DFT-PBEsol run on Sr2HfZrO6 (P4/mmm), at 2 GPa finished: dilatation ΔV/V = -1.137 %
PBE+D3(BJ) run on chloromagnesite (MgCl2), under 1 GPa finished: dilatation ΔV/V = -4.212 %
DFT-PBE run on D022 VNi3, under 4 GPa finished: dilatation ΔV/V = -1.783 %
rev-vdW-DF2 run on SbBP2 (P3m1), under 4.5 GPa finished: dilatation ΔV/V = -10.86 %
DFT-PBE run on LaPd2Ge2 (I4/mmm), under 6 GPa finished: dilatation ΔV/V = -5.009 %
DFT-PBEsol run on ZrGeO4 (I-4m2), under 8 GPa finished: dilatation ΔV/V = -3.991 %
DFT-PBEsol run on BiAlS3 (R3c), at 1 GPa finished: dilatation ΔV/V = -1.552 %
DFT-PBEsol run on ordered Zr0.5Ti0.5Se2 (P-4m2), under 2 GPa finished: dilatation ΔV/V = -2.204 %
DFT-PBEsol run on LiNiOS (R3m), under 8 GPa finished: dilatation ΔV/V = -7.916 %
DFT-PBEsol run on MgCdNF (P3m1), under 3 GPa finished: dilatation ΔV/V = -3.457 %
DFT (r2SCAN) run on ThAu2 (P6/mmm), under 3 GPa finished: dilatation ΔV/V = -2.522 %
rev-vdW-DF2 run on h-BN (P63/mmc), under 3 GPa finished: dilatation ΔV/V = -6.323 %
DFT-PBEsol run on BaMgBiCl (P4/nmm), under 1.5 GPa finished: dilatation ΔV/V = -5.103 %
DFT-PBEsol run on Mo3O (P-31c), under 4.5 GPa finished: dilatation ΔV/V = -1.616 %
DFT-PBE run on ordered W0.5Mo0.5Al5 (P312), under 8 GPa finished: dilatation ΔV/V = -5.599 %
DFT (r2SCAN) run on MgLaYO4 (I4mm), at 2 GPa finished: dilatation ΔV/V = -1.257 %